First-principles data

r2SCAN, harmonic run on InAsO3 (space group R3m, no. 160) finished: lowest optical phonon at Γ (negative if imaginary) by r2SCAN = 145 cm⁻¹, highest phonon at Γ without the LO shift by r2SCAN = 759 cm⁻¹, lowest phonon among the waves that double the cell (negative if imaginary) by r2SCAN = 53 cm⁻¹, most imaginary phonon (negative, or 0 if there is none) by r2SCAN = 0 cm⁻¹, top of the phonon spectrum by r2SCAN = 786 cm⁻¹, mean phonon frequency by r2SCAN = 339 cm⁻¹
r2SCAN meta-GGA run on Y3Cu2Ga (space group P-3m1, no. 164), (01-13) slab finished: surface energy = 1.22 J/m²
the RPA on the spins' coupling (on r2SCAN+U's orbitals) run on Mn4O(PO4)2 (space group P21/c, no. 14) finished: lead of parallel spins by the RPA = -31 meV per magnetic atom
r2SCAN+DMFT at 600 K with a fixed double counting, paramagnetic run on Sc5Co (space group C2/m, no. 12) finished: paramagnet's gap by DMFT = 0.0 eV, mass enhancement by DMFT = 1.05, electronic heat capacity coefficient γ by DMFT, per formula unit = 18.5 mJ/(mol K²), instantaneous local moment by DMFT = 1.401 μB, lasting local moment by DMFT = 0.20 μB
r2SCAN meta-GGA run on Mn13Fe2 (space group P-1) finished: bulk modulus = 84 GPa
r2SCAN meta-GGA run on BaBe2P2 (space group I4/mmm, no. 139) finished: volume = 18.1 Å³ per atom
evGW0 from r2SCAN run on S2N2 (space group P21/c, no. 14) finished: least direct gap by evGW0 = 5.13 eV
r2SCAN+rVV10 run on (HI)(I2) (space group P-1, no. 2), (1 1 -1) slab finished: surface energy = 0.15 J/m²
r2SCAN meta-GGA run on Y2Hf2N3 (space group C2/m, no. 12), (2 0 1) slab finished: work function = 3.24 eV
r2SCAN meta-GGA run on Ni7Si (space group Fm-3m) finished: formation energy = -0.20 eV per atom
r2SCAN meta-GGA run on LiAgF2 (space group C2/m) finished: volume = 11.3 Å³ per atom
r2SCAN+rVV10 run on Li3TeSe3Cl (space group R3m, no. 160) finished: net magnetic moment = 0.00 μB per atom
the RPA on formation and cohesion (on r2SCAN's orbitals) run on BaTe2O6 (space group Cmcm, no. 63) finished: formation energy by the RPA = -1.72 eV per atom, cohesive energy by the RPA = 4.05 eV per atom
r2SCAN meta-GGA run on TiHg (space group P4/mmm), (110) surface finished: surface energy = 1.37 J/m²
r2SCAN meta-GGA run on ordered CdTe0.2Se0.8 (space group I-4m2, no. 119) finished: density = 5.56 g/cm³, energy above competing phases = 9 meV/atom, cohesive energy = 2.49 eV/atom
r2SCAN meta-GGA run on Cu3HfSe4 (space group P-43m, no. 215) finished: formation energy = -0.63 eV per atom
r2SCAN+U run on Li5Cu6(P2O7)4 (space group P-1, no. 2) finished: formation energy = -2.13 eV per atom
AMSET (on r2SCAN's bands) run on As2TeSe2 (space group P21/c, no. 14), light: 638, lifetime: 1, gap: G0W0, bands: semilocal finished: mobility of electrons in the cell = 45.0 cm²/(V s), mobility of holes in the cell = 70.5 cm²/(V s)
r2SCAN+U run on ZnV2O6 (space group Pbcn, no. 60) finished: density = 4.84 g/cm³, energy above competing phases = 9 meV/atom [measured: ZnV2O6 (C2): density = 4350 kg/m³]
r2SCAN meta-GGA run on Sr2YSbO6 (space group P21/c, no. 14), (1 1 1) slab finished: surface energy = 1.34 J/m²
r2SCAN meta-GGA run on Cu2HgGeSe2S2 (space group C2, no. 5) finished: net magnetic moment = 0.00 μB per atom
AFQMC on cohesion (with the RPA's size correction) run on Mg2ZnP2 (space group P3m1, no. 156) finished: cohesive energy by AFQMC = 2.948 eV per atom, share of the cohesive energy that comes from correlation = 47 %
r2SCAN meta-GGA run on MnFe4Ga (space group P-3m1, no. 164) finished: bulk modulus = 122 GPa
diffusion Monte Carlo on cohesion (with LDA's fixed nodes) run on SrSiF6 (space group R-3m, no. 166) finished: cohesive energy by diffusion Monte Carlo = 5.34 eV per atom
the RPA on formation and cohesion (on r2SCAN's orbitals) run on scheelite-type HfGeO4 finished: cohesive energy by the RPA = 6.20 eV per atom, formation energy by the RPA = -2.86 eV per atom
HSE06 hybrid DFT run on KAs (space group P212121, no. 19) finished: calculated band gap = 1.33 eV
r2SCAN meta-GGA run on VCo (space group Pm-3m, no. 221) finished: calculated band gap = 0.00 eV
r2SCAN meta-GGA run on perovskite CsCaH3 (space group Pm-3m) finished: net magnetic moment = 0.00 μB per atom
r2SCAN meta-GGA run on Ag2CdSiTe3Se (space group P1, no. 1) finished: shear modulus = 14 GPa, Young's modulus = 38 GPa